Simulation summary

Within RPBE on rescaled rev-vdW-DF2 geometries, N in-diffusion at Ni/Si-terminated NiSi(010) (cell convention b < a < c, the least tightly bound atom in a 5.2 N/nm² overlayer (3 per cell), the others kept adsorbed, most stable site with d ≤ 2.15 Å → most stable site with 2.15 Å ≤ d ≤ 4.3 Å, d the depth) (remark: not checked against measurements; not the effective barrier, as the route passes a lower minimum that would trap the atom) is found to have a transition-state energy relative to the initial state, excluding zero-point energy of 1.38 eV.

H diffusion toward the bulk at the Mo(110) surface (10.7 H/nm² adlayer (6/cell), weakest-bound atom, subsurface ≤ 2.15 Å deep → 2.15–4.3 Å deep, most stable site of each range, rest on the surface) was studied in r²SCAN+rVV10 on rescaled rev-vdW-DF2 geometries (remark: not checked against measurements; not the effective barrier, as the route passes a lower minimum that would trap the atom), where its transition-state energy relative to the initial state, excluding zero-point energy equals 0.53 eV.

Within BEEF-vdW on rescaled rev-vdW-DF2 geometries, diffusion of subsurface P toward the Al-terminated Al3Ti(110) surface (P areal density 1.4 nm⁻², from the energetically preferred site 2.15–5 Å below the surface to that in the top 2.15 Å) (remark: not checked against measurements; metastable, as a structure with a displaced host atom lies over 1 eV lower; the saddle leads to a state with a displaced host atom; not the effective barrier, as the route passes a lower minimum that would trap the atom) is found to have a transition-state energy relative to the initial state, excluding zero-point energy of 0.35 eV.

Within RPBE on rescaled rev-vdW-DF2 geometries, F diffusion toward the bulk at the Pd(111) surface (10.1 F/nm² (6/cell), weakest-bound adatom, surface → subsurface (≤ 2.15 Å deep), most stable site of each, rest on the surface) (remark: not checked against measurements; metastable, as a structure with a displaced host atom lies lower; the saddle leads to a state with a displaced host atom; not the effective barrier, as the route passes a lower minimum that would trap the atom) is found to have a transition-state energy relative to the initial state, excluding zero-point energy of 0.46 eV.

F diffusion toward the bulk at the Sc-terminated ScSi(010) surface (axes c < a < b, the most weakly bound atom of an adsorbed layer of 5.2 F atoms/nm² (3 per cell), with the others left on the surface, from its most stable site up to 2.15 Å deep to that 2.15 to 4.3 Å deep) was studied in r²SCAN+rVV10 on rescaled rev-vdW-DF2 geometries (remark: not checked against measurements; not the effective barrier, as the route passes a lower minimum that would trap the atom), where its transition-state energy relative to the initial state, excluding zero-point energy equals 0.27 eV.

N in-diffusion at the ferromagnetic Ni(111) surface (4.2 N/nm² adlayer (2/cell), weakest-bound atom, subsurface ≤ 2.15 Å deep → 2.15–4.3 Å deep, most stable site of each range, rest on the surface) was studied in BEEF-vdW on rescaled rev-vdW-DF2 geometries (remark: not checked against measurements; not the effective barrier, as the route passes a lower minimum that would trap the atom), where its transition-state energy relative to the initial state, excluding zero-point energy equals 1.81 eV.

O out-diffusion at the Al/Co-terminated CoAl(110) surface (O coverage 4.4 nm⁻² (3 per cell), least strongly bound atom, lowest-energy site at depth 2.15–4.3 Å → lowest-energy subsurface site at depth ≤ 2.15 Å, others stay on the surface) was studied in RPBE on rescaled rev-vdW-DF2 geometries (remark: not checked against measurements; magnetic, but relaxed without spin; not the effective barrier, as the route passes a lower minimum that would trap the atom), where its transition-state energy relative to the initial state, excluding zero-point energy equals 0.08 eV.

outward diffusion of Cl at the Si-terminated tetragonal MoSi2(112) surface (1.2 Cl atoms/nm², from its most stable site up to 2.15 Å deep to that on the surface) was studied in rev-vdW-DF2 (remark: not checked against measurements; a host atom moved far off its site; metastable, as a structure with a displaced host atom lies over 1 eV lower; a lower route may have been missed; the saddle leads to a state with a displaced host atom; not the effective barrier, as the route passes a lower minimum that would trap the atom), where its transition-state energy relative to the initial state, excluding zero-point energy equals 0.08 eV.

outward diffusion of C at the Si-terminated tetragonal WSi2(112) surface (1.2 C atoms/nm², from its most stable site 2.15 to 4.3 Å deep to that up to 2.15 Å deep) was studied in rev-vdW-DF2 (remark: not checked against measurements; a host atom moved far off its site; the saddle leads to a state with a displaced host atom; not the effective barrier, as the route passes a lower minimum that would trap the atom), where its transition-state energy relative to the initial state, excluding zero-point energy equals 0.37 eV.

outward diffusion of Cl at the Cu(111) surface (2.0 Cl atoms/nm², from its most stable site 2.15 to 4.3 Å deep to that on the surface) was studied in RPBE on rescaled rev-vdW-DF2 geometries (remark: not checked against measurements; a whole plane shifted sideways, so it may depend on the slab's size; metastable, as a structure with a displaced host atom lies lower; the saddle leads to a state with a displaced host atom; not the effective barrier, as the route passes a lower minimum that would trap the atom), where its transition-state energy relative to the initial state, excluding zero-point energy equals 0.02 eV.

Within rev-vdW-DF2, inward diffusion of F on N-terminated ε-TaN (10-11) (4.8 F/nm² adlayer (4/cell), weakest-bound atom, subsurface ≤ 2.15 Å deep → 2.15–4.3 Å deep, most stable site of each range, rest on the surface) (remark: not checked against measurements; metastable, as a structure with a displaced host atom lies lower; the saddle leads to a state with a displaced host atom; not the effective barrier, as the route passes a lower minimum that would trap the atom) is found to have a transition-state energy relative to the initial state, excluding zero-point energy of 0.81 eV.

Within BEEF-vdW on rescaled rev-vdW-DF2 geometries, out-diffusion of Si toward the Al-terminated γ-TiAl(110) surface (indices of the four-atom cell, 1.5 Si atoms/nm², from its most stable site up to 2.15 Å deep to that on the surface) (remark: not checked against measurements; a whole plane shifted sideways, so it may depend on the slab's size; metastable, as a structure with a displaced host atom lies over 1 eV lower; a lower route may have been missed; the saddle leads to a state with a displaced host atom; not the effective barrier, as the route passes a lower minimum that would trap the atom) is found to have a transition-state energy relative to the initial state, excluding zero-point energy of 0.00 eV.

Within r²SCAN+rVV10 on rescaled rev-vdW-DF2 geometries, C diffusion toward the bulk at the Al-terminated NiAl(100) surface (C areal density 1.5 nm⁻², from the energetically preferred site in the top 2.15 Å to that 2.15–4.3 Å below the surface) (remark: not checked against measurements; a host atom moved far off its site; metastable, as a structure with a displaced host atom lies lower; not the effective barrier, as the route passes a lower minimum that would trap the atom) is found to have a transition-state energy relative to the initial state, excluding zero-point energy of 0.73 eV.

Within RPBE on rescaled rev-vdW-DF2 geometries, inward diffusion of O at the Si-terminated TaSi2(10-12) surface (the most weakly bound atom of an adsorbed layer of 4.9 O atoms/nm² (5 per cell), with the others left on the surface, from its most stable site up to 2.15 Å deep to that 2.15 to 4.3 Å deep) (remark: not checked against measurements; not the effective barrier, as the route passes a lower minimum that would trap the atom) is found to have a transition-state energy relative to the initial state, excluding zero-point energy of 2.31 eV.

Within RPBE on rescaled rev-vdW-DF2 geometries, diffusion of subsurface P toward the stepped Ir(211) surface (P areal density 1.4 nm⁻², from the energetically preferred site 2.15–4.3 Å below the surface to that in the top 2.15 Å) (remark: not checked against measurements; metastable, as a structure with a displaced host atom lies over 1 eV lower; the saddle leads to a state with a displaced host atom; not the effective barrier, as the route passes a lower minimum that would trap the atom) is found to have a transition-state energy relative to the initial state, excluding zero-point energy of 0.10 eV.

Within rev-vdW-DF2, Si out-diffusion at the Al/Ru-terminated RuAl(110) surface (1.3 Si atoms/nm² coverage, out of the favoured site 2.15 to 4.3 Å below the surface into the favoured surface site) (remark: not checked against measurements; metastable, as a structure with a displaced host atom lies over 1 eV lower; the saddle leads to a state with a displaced host atom; not the effective barrier, as the route passes a lower minimum that would trap the atom) is found to have a transition-state energy relative to the initial state, excluding zero-point energy of 0.08 eV.

O out-diffusion at the Co/Si-terminated CoSi2(110) surface (O coverage 4.9 nm⁻² (4 per cell), least strongly bound atom, lowest-energy site at depth 2.15–4.3 Å → lowest-energy subsurface site at depth ≤ 2.15 Å, others stay on the surface) was studied in r²SCAN+rVV10 on rescaled rev-vdW-DF2 geometries (remark: not checked against measurements; not the effective barrier, as the route passes a lower minimum that would trap the atom), where its transition-state energy relative to the initial state, excluding zero-point energy equals 0.67 eV.

Within rev-vdW-DF2, F out-diffusion at the Ru(0001) surface (the most weakly bound atom of an adsorbed layer of 5.2 F atoms/nm² (3 per cell), with the others left on the surface, from its most stable site 2.15 to 4.3 Å deep to that on the surface) (remark: not checked against measurements; metastable, as a structure with a displaced host atom lies lower; the saddle leads to a state with a displaced host atom; the saddle leads to a state with another adatom moved; not the effective barrier, as the route passes a lower minimum that would trap the atom) is found to have a transition-state energy relative to the initial state, excluding zero-point energy of 1.48 eV.